Within r2SCAN+rVV10, amorphous Si66Mg34 oxide (remark: a learned potential made the glass; this method failed its lab check; its conductivities tend to be low) is found to have a harmonic Allen-Feldman heat conductivity at room temperature of 0.986 W m⁻¹ K⁻¹ and a thermal diffusivity at room temperature of 0.492 mm²/s.
a-LaHfOxNy (La:Hf = 54:46, O:N = 67:33) was studied in r2SCAN+rVV10 (remark: a learned potential made the glass), where its isochoric specific heat capacity from harmonic phonons at 500 K equals 0.317 J g⁻¹ K⁻¹ and its isochoric specific heat capacity from harmonic phonons at 600 K equals 0.325 J g⁻¹ K⁻¹.
Within r2SCAN with HSE06's shift, a-Ti0.79Ta0.21O2.105 (remark: a learned potential made the glass) is found to have a theoretical Tauc gap energy E_T of 4.042 eV and a refractive index at 633 nm of 2.392.
Within r2SCAN+rVV10, amorphous Sn52In38Si10 oxide (remark: a learned potential made the glass; this method failed its lab check; its conductivities tend to be low) is found to have a thermal conductivity at 600 K from Allen-Feldman theory of 0.836 W m⁻¹ K⁻¹.
amorphous C95H5 at 3.254 g/cm³ was studied in r2SCAN+rVV10 (remark: a learned potential made the glass; the glass is under strong stress; this method failed its lab check; its conductivities tend to be low), where its thermal conductivity at 100 K from Allen-Feldman theory equals 0.457 W m⁻¹ K⁻¹, its thermal conductivity at 150 K from Allen-Feldman theory equals 0.935 W m⁻¹ K⁻¹, its thermal conductivity at 200 K from Allen-Feldman theory equals 1.45 W m⁻¹ K⁻¹, its thermal conductivity at 250 K from Allen-Feldman theory equals 1.95 W m⁻¹ K⁻¹, its thermal conductivity at 400 K from Allen-Feldman theory equals 3.08 W m⁻¹ K⁻¹ and its thermal conductivity at 500 K from Allen-Feldman theory equals 3.55 W m⁻¹ K⁻¹.
a-SiAlZrOxNy (Si:Al:Zr = 56:35:9, O:N = 66:34) was studied in r2SCAN with HSE06's shift (remark: a learned potential made the glass), where its theoretical Tauc gap energy E_T equals 4.298 eV and its refractive index at 633 nm equals 1.800.
Cl(O) in a-O0.4545Hf0.1818Si0.1818N0.1818 (mean over sites) was studied in r²SCAN (remark: the same calculation in HSE06 failed its lab check in oxides; a learned potential made the glass), where its (+/0) charge transition level above the VBM equals 2.74 eV, its (0/-) charge transition level above the VBM equals 2.24 eV and its (+/-) charge transition level above the VBM equals 2.44 eV.
a-Hf0.5Lu0.28La0.22O1.75 was studied in r2SCAN+rVV10 (remark: a learned potential made the glass), where its isochoric specific heat capacity from harmonic phonons at 100 K equals 0.128 J g⁻¹ K⁻¹, its isochoric specific heat capacity from harmonic phonons at 150 K equals 0.183 J g⁻¹ K⁻¹, its isochoric specific heat capacity from harmonic phonons at 200 K equals 0.225 J g⁻¹ K⁻¹, its isochoric specific heat capacity from harmonic phonons at 250 K equals 0.255 J g⁻¹ K⁻¹, its isochoric specific heat capacity from harmonic phonons at room temperature equals 0.276 J g⁻¹ K⁻¹ and its isochoric specific heat capacity from harmonic phonons at 400 K equals 0.303 J g⁻¹ K⁻¹.
Within r2SCAN+rVV10, a-SiMgOxNy (Si:Mg = 87:13, O:N = 20:80) (remark: a learned potential made the glass) is found to have a Cahill-Pohl lower limit to the thermal conductivity at room temperature of 1.5 W m⁻¹ K⁻¹, a Cahill-Pohl minimum thermal conductivity at high temperature of 2.2 W m⁻¹ K⁻¹, a longitudinal speed of sound of 9.27 km/s and a shear sound velocity of 5.37 km/s.
a-Si0.51Ta0.31Hf0.18O2.155 was studied in r2SCAN+rVV10 (remark: a learned potential made the glass; this method failed its lab check; its conductivities tend to be low), where its thermal conductivity at 600 K from Allen-Feldman theory equals 0.694 W m⁻¹ K⁻¹.
a-Hf0.6Si0.21Al0.19O1.905 was studied in r2SCAN+rVV10 (remark: a learned potential made the glass; this method failed its lab check; its conductivities tend to be low), where its thermal conductivity at 600 K from Allen-Feldman theory equals 0.875 W m⁻¹ K⁻¹.
amorphous carbon-hydrogen (75 at.% C and 25 at.% H, mass density 2.478 g cm⁻³) was studied in r2SCAN+rVV10 (remark: a learned potential made the glass; this method failed its lab check; its conductivities tend to be low), where its thermal conductivity at 100 K from Allen-Feldman theory equals 0.418 W m⁻¹ K⁻¹, its thermal conductivity at 150 K from Allen-Feldman theory equals 0.772 W m⁻¹ K⁻¹, its thermal conductivity at 200 K from Allen-Feldman theory equals 1.13 W m⁻¹ K⁻¹, its thermal conductivity at 250 K from Allen-Feldman theory equals 1.44 W m⁻¹ K⁻¹, its thermal conductivity at 400 K from Allen-Feldman theory equals 2.14 W m⁻¹ K⁻¹ and its thermal conductivity at 500 K from Allen-Feldman theory equals 2.42 W m⁻¹ K⁻¹.
a-Ag0.13P0.09Te0.73Se0.05 was studied in r2SCAN+rVV10 (remark: a learned potential made the glass; this method failed its lab check; its conductivities tend to be low), where its harmonic Allen-Feldman heat conductivity at room temperature equals 0.159 W m⁻¹ K⁻¹ and its thermal diffusivity at room temperature equals 0.125 mm²/s.
Within r2SCAN+rVV10, a-Ge0.25Sb0.09Te0.05Se0.61 (remark: a learned potential made the glass) is found to have an optical dielectric constant of 7.40 and a static dielectric constant κ of 11.6.
amorphous Ge40Zr40Hf20 oxide was studied in r2SCAN+rVV10 (remark: a learned potential made the glass), where its mean Z*_Ge equals 3.70 e, its mean Z*_Hf equals 4.94 e, its mean Z*_O equals -2.24 e and its mean Z*_Zr equals 5.03 e.
Within r2SCAN+rVV10, a-As0.32Se0.68 (remark: a learned potential made the glass; this method failed its lab check; its conductivities tend to be low) is found to have a thermal conductivity at 600 K from Allen-Feldman theory of 0.151 W m⁻¹ K⁻¹.
Within r2SCAN+rVV10, a-Ge0.46Te0.05S0.49 (remark: a learned potential made the glass; this method failed its lab check; its conductivities tend to be low) is found to have a thermal conductivity at 100 K from Allen-Feldman theory of 0.188 W m⁻¹ K⁻¹, a thermal conductivity at 150 K from Allen-Feldman theory of 0.209 W m⁻¹ K⁻¹, a thermal conductivity at 200 K from Allen-Feldman theory of 0.219 W m⁻¹ K⁻¹, a thermal conductivity at 250 K from Allen-Feldman theory of 0.225 W m⁻¹ K⁻¹, a thermal conductivity at 400 K from Allen-Feldman theory of 0.232 W m⁻¹ K⁻¹ and a thermal conductivity at 500 K from Allen-Feldman theory of 0.234 W m⁻¹ K⁻¹.
Within a learned potential, a-As0.43Se0.57 is found to have a dens. of 4.243 g/cm^3, a number density of 33.086 atoms/nm³ and a mean coordination number of 2.439.
a-La0.53Ti0.47O1.735 was studied in r2SCAN+rVV10 (remark: a learned potential made the glass), where its isochoric specific heat capacity from harmonic phonons at 500 K equals 0.498 J g⁻¹ K⁻¹ and its isochoric specific heat capacity from harmonic phonons at 600 K equals 0.512 J g⁻¹ K⁻¹.
a-In0.11Sn0.07S0.82 was studied in r2SCAN+rVV10 (remark: a learned potential made the glass), where its isochoric specific heat capacity from harmonic phonons at 100 K equals 0.289 J g⁻¹ K⁻¹, its isochoric specific heat capacity from harmonic phonons at 150 K equals 0.371 J g⁻¹ K⁻¹, its isochoric specific heat capacity from harmonic phonons at 200 K equals 0.422 J g⁻¹ K⁻¹, its isochoric specific heat capacity from harmonic phonons at 250 K equals 0.453 J g⁻¹ K⁻¹, its isochoric specific heat capacity from harmonic phonons at room temperature equals 0.472 J g⁻¹ K⁻¹ and its isochoric specific heat capacity from harmonic phonons at 400 K equals 0.495 J g⁻¹ K⁻¹.
a-Si0.55Y0.36Ca0.09O1.73 was studied in r2SCAN+rVV10 (remark: a learned potential made the glass; this method failed its lab check; its conductivities tend to be low), where its thermal conductivity at 100 K from Allen-Feldman theory equals 0.396 W m⁻¹ K⁻¹, its thermal conductivity at 150 K from Allen-Feldman theory equals 0.524 W m⁻¹ K⁻¹, its thermal conductivity at 200 K from Allen-Feldman theory equals 0.608 W m⁻¹ K⁻¹, its thermal conductivity at 250 K from Allen-Feldman theory equals 0.666 W m⁻¹ K⁻¹, its thermal conductivity at 400 K from Allen-Feldman theory equals 0.766 W m⁻¹ K⁻¹ and its thermal conductivity at 500 K from Allen-Feldman theory equals 0.802 W m⁻¹ K⁻¹.
amorphous As8Se87S5 was studied in r2SCAN+rVV10 (remark: a learned potential made the glass), where its isochoric specific heat capacity from harmonic phonons at 500 K equals 0.321 J g⁻¹ K⁻¹ and its isochoric specific heat capacity from harmonic phonons at 600 K equals 0.323 J g⁻¹ K⁻¹.
a-SiYBOxNy (Si:Y:B = 45:35:20, O:N = 80:20) was studied in r2SCAN+rVV10 (remark: a learned potential made the glass), where its isochoric specific heat capacity from harmonic phonons at 100 K equals 0.224 J g⁻¹ K⁻¹, its isochoric specific heat capacity from harmonic phonons at 150 K equals 0.341 J g⁻¹ K⁻¹, its isochoric specific heat capacity from harmonic phonons at 200 K equals 0.437 J g⁻¹ K⁻¹, its isochoric specific heat capacity from harmonic phonons at 250 K equals 0.515 J g⁻¹ K⁻¹, its isochoric specific heat capacity from harmonic phonons at room temperature equals 0.579 J g⁻¹ K⁻¹ and its isochoric specific heat capacity from harmonic phonons at 400 K equals 0.673 J g⁻¹ K⁻¹.
Within r2SCAN+rVV10, a-Ge0.4As0.13Te0.16S0.31 (remark: a learned potential made the glass; its conductivities tend to be high) is found to have a Cahill-Pohl lower limit to the thermal conductivity at room temperature of 0.38 W m⁻¹ K⁻¹, a Cahill-Pohl minimum thermal conductivity at high temperature of 0.39 W m⁻¹ K⁻¹, a longitudinal speed of sound of 2.95 km/s and a shear sound velocity of 1.66 km/s.
amorphous Ga50Sn23Zn18Zr9 oxide was studied in r²SCAN (remark: a learned potential made the glass), where its dielectric constant κ (static) equals 14.169.
amorphous Si57Al23B12Ba8 oxynitride with 48% N was studied in r²SCAN (remark: a learned potential made the glass), where its dielectric constant κ (static) equals 7.693.
Within HSE, interstitial Cu in amorphous MgAl2O4 (mean over sites) (remark: this method failed its lab check; a learned potential made the glass) is found to have an effective Hubbard correlation energy U of the defect in the +1 charge state of 2.76 eV and an effective Hubbard correlation energy U of the defect in the 0 charge state of -0.43 eV.
Within r²SCAN, amorphous Ta51Ni49 (remark: a learned potential made the glass) is found to have a mass density ρ_m of 13.9 g/cm^3.
Within r2SCAN+rVV10, amorphous Ti49Ta31Al20 oxide (remark: a learned potential made the glass) is found to have a dens. of 5.318 g/cm^3, a Young's modulus E of 111.413 GPa, a ⟨CN_cation⟩ of 5.444, an average nearest-neighbor bond length of 1.927 Å and a formation energy relative to the pure elements of -3.175 eV per atom.
Within r2SCAN+rVV10, a-La0.55Al0.4Ta0.05O1.55 (remark: a learned potential made the glass) is found to have an optical dielectric constant of 3.70 and a static dielectric constant κ of 19.8.
a-Si0.55La0.36Mg0.09O1.73 was studied in r2SCAN+rVV10 (remark: a learned potential made the glass), where its isochoric specific heat capacity from harmonic phonons at 100 K equals 0.209 J g⁻¹ K⁻¹, its isochoric specific heat capacity from harmonic phonons at 150 K equals 0.306 J g⁻¹ K⁻¹, its isochoric specific heat capacity from harmonic phonons at 200 K equals 0.382 J g⁻¹ K⁻¹, its isochoric specific heat capacity from harmonic phonons at 250 K equals 0.442 J g⁻¹ K⁻¹, its isochoric specific heat capacity from harmonic phonons at room temperature equals 0.489 J g⁻¹ K⁻¹ and its isochoric specific heat capacity from harmonic phonons at 400 K equals 0.558 J g⁻¹ K⁻¹.
amorphous Ni63Ti21P16 was studied in r²SCAN (remark: a learned potential made the glass; this method failed its lab check), where its overall thermal conductivity λ at room temperature equals 4.74 W m⁻¹ K⁻¹, its 300 K electronic heat conductivity λ_e equals 3.93 W m⁻¹ K⁻¹ and its vibrational thermal conductivity at room temperature equals 0.81 W m⁻¹ K⁻¹.